AlB4N5 [I-4], at 6 GPa
functional: HSE06
calculated VBM–CBM gap: 5.4 eV

KAg2BiCl6 [R-3, #148]
functional: LDA
calculated VBM–CBM gap: 2.8 eV

LaGa2Ge2 [I4/mmm, #139]
functional: optB88-vdW
calculated VBM–CBM gap: 0.0 eV

Nb3In [P4/mmm, #123]
functional: HSE12s
calculated VBM–CBM gap: 0.0 eV
lab value: Nb3In (Pm-3n): band gap 0 eV (a metal, no gap)

Sr2CdSb2 [Cmc2_1, #36]
functional: LAK
calculated VBM–CBM gap: 1.1 eV

W2Ge [P-3m1, #164]
functional: PBEsol
calculated VBM–CBM gap: 0.0 eV

Hf3SSe3Te2 [P3m1, #156]
functional: rev-vdW-DF2
calculated VBM–CBM gap: 0.0 eV

BaCa3Zn4Ge4 [C2/m], -2.4% uniaxial strain along [001]
functional: HSE06
calculated VBM–CBM gap: 0.0 eV

GeTiO3 [R-3, #148]
functional: HISS
calculated VBM–CBM gap: 2.5 eV

V2CSi [Pmn2_1, #31], at the lattice parameters of Mo2CSi
functional: HSE06
calculated VBM–CBM gap: 0.0 eV

Cs2N3I [P4/mbm]
functional: revM06
calculated VBM–CBM gap: 6.6 eV

ordered Si0.5Sn0.5 [I2_12_12_1, #24]
functional: HSE12
calculated VBM–CBM gap: 0.9 eV

BiScSeTe2 [R-3m, #166]
functional: HSE06
calculated VBM–CBM gap: 1.2 eV

Na2Bi2O2SSe [P4mm], -0.75% uniaxial strain along [001]
functional: DD-RSH-CAM
calculated VBM–CBM gap: 1.9 eV

CaZnSi2 [R-3m, #166]
functional: HSE06
calculated VBM–CBM gap: 0.0 eV

sodium ozonide [P2_1, #4], uniaxial [001] strain of +1%
functional: vdW-DF-C09
calculated VBM–CBM gap: 0.0 eV

SrHfF6 [R-3m, #166]
functional: PBEsol
calculated VBM–CBM gap: 6.7 eV

NaAlTe2 [C2, #5]
functional: r²SCANh
calculated VBM–CBM gap: 3.0 eV

Ca2LaSc [P4mm], on the lattice of Ca2LaY
functional: LDA
calculated VBM–CBM gap: 0.0 eV

Mg2HfO4 [C2/m]
functional: HSE06
calculated VBM–CBM gap: 5.6 eV

InSc3Ag2 [P4/mmm, #123]
functional: HSE06
calculated VBM–CBM gap: 0.0 eV

BaCu2InS4 [I-42m]
functional: HSE12+SOC
calculated VBM–CBM gap: 0.0 eV

SrPbSSe [R3m, #160], at the lattice parameters of BaPbSSe
functional: HSE06
calculated VBM–CBM gap: 2.3 eV

Ti2TaS5Se [P3m1, #156], P = 6 GPa
functional: HSE06+D3(BJ)
calculated VBM–CBM gap: 0.0 eV

MgScAlO4 [Imma]
functional: optB88-vdW
calculated VBM–CBM gap: 4.3 eV

Zr4MgSiC2 [P-6m2, #187]
functional: HSE06
calculated VBM–CBM gap: 0.0 eV

BaInBO3F2 [P6_3/m, #176]
functional: HSE03
calculated VBM–CBM gap: 5.3 eV

ordered SnS0.4Se0.6 [R-3m, #166]
functional: r²SCAN+SOC
calculated VBM–CBM gap: 0.2 eV

Y4Al2O [I4/mmm, #139], at the lattice parameters of Y4In2O
functional: HSE06
calculated VBM–CBM gap: 0.0 eV

aluminium monoxycarbide [P-4m2, #115], (001) in-plane biaxial strain of +4.5%
functional: r2SCAN
calculated VBM–CBM gap: 2.1 eV

Ga4NP2Sb [P3m1, #156], uniaxial [1-100] strain of +1%
functional: HSE06
calculated VBM–CBM gap: 0.0 eV

ScZn2Ga [P4/mmm, #123]
functional: HSE06
calculated VBM–CBM gap: 0.0 eV